BCaLaO<sub>4</sub> (Pnma, no. 62) | DFT (r2SCAN) | ν of the strongest IR band 1189 cm⁻¹ | maximum IR mode intensity 1100 km/mol | combined IR intensity of all vibrational modes 5627 km/mol | highest polar longitudinal optical phonon frequency 1323 cm⁻¹